{"compound": "IrMn3Ag2", "space_group": "Pm", "system": "-3% biaxial strain in the (001) plane", "method": "DFT (PBEsol)", "maximum distance from Ir to its first-shell neighbors [Å]": 3.034, "ε⊥ (normal to the (001) plane) [%]": 4.488}
{"compound": "Ti3WCoAl5", "space_group": "P4mm", "method": "PET-OMat-S (machine-learned potential)", "volume per atom [Å³/atom]": 15.1}
{"compound": "FeCo3Pd3", "space_group": "Imm2", "system": "at 4 GPa", "method": "v2-sregTM", "total magnetic moment per atom [μB per atom]": 1.30}
{"compound": "Pb3GeSe4", "space_group": "R-3m", "method": "PET-OMAD-S (machine-learned potential)", "volume per atom [Å³/atom]": 26.6}